First-principles data

formula, case, functional, remark, result
"Br-substituted hydroxylated α-Al₂O₃(0001), initially 15.3 bridging OH per nm², with 10.2 per nm² of them replaced by Br", surface unit cell of 1.37 nm², r2SCAN+rVV10, "a rebuilt layer, which a real surface needn't reach; from a provisional projection", "initial mean ICOHP of intact Al–O backbonds, surface Al later bonded to 1 added Br -4.74 eV; avg. ICOHP (Al–O back bonds, intact), after modification, surface Al bound to 1 added Br -5.00 eV"
"α-cristobalite SiO2(101) with 4.9 single silanols per nm², after replacing 1.2 OH per nm² by Cl", 1.63 nm² cell, r2SCAN+rVV10, from a provisional projection, "initial mean ICOHP of intact Si–O backbonds, surface Si later bonded to 1 added Cl -8.98 eV; avg. ICOHP (Si–O back bonds, intact), after modification, surface Si bound to 1 added Cl -8.89 eV"
"HF-adsorbed a-HfO₂ (2.5 HF/nm², initially bare surface)", surface unit cell of 1.20 nm², r2SCAN+rVV10, "a rebuilt layer, which a real surface needn't reach; from a provisional projection; one patch of a glass that a learned potential made", "initial mean ICOHP of intact Hf–O backbonds, surface Hf later bonded to 1 added F -5.56 eV; avg. ICOHP (Hf–O back bonds, intact), after modification, surface Hf bound to 1 added F -4.59 eV"
"anatase TiO₂(101), initially without adsorbates, modified by swapping 5.2 O per square nanometre for 2 F apiece", surface unit cell of 1.16 nm², r2SCAN+rVV10, from a provisional projection, "initial mean ICOHP of intact Ti–O backbonds, surface Ti later bonded to 1 added F -3.76 eV; avg. ICOHP (Ti–O back bonds, intact), after modification, surface Ti bound to 1 added F -4.35 eV"
"InGaZnO₄ (amorphous, initially clean) + 5.2 H(ads) per nm²", surface unit cell of 1.16 nm², r2SCAN+rVV10, "a rebuilt layer, which a real surface needn't reach; from a provisional projection; one patch of a glass that a learned potential made", "initial mean ICOHP of intact Ga–O backbonds, surface Ga later bonded to 1 added H -5.82 eV; avg. ICOHP (Ga–O back bonds, intact), after modification, surface Ga bound to 1 added H -5.45 eV"
"initially bare bixbyite In2O3(111), after replacing 1.7 O per nm² by S", surface unit cell of 1.78 nm², r2SCAN+rVV10, from a provisional projection, "initial mean ICOHP of intact In–O backbonds, surface In later bonded to 1 added S -3.54 eV; avg. ICOHP (In–O back bonds, intact), after modification, surface In bound to 1 added S -3.56 eV"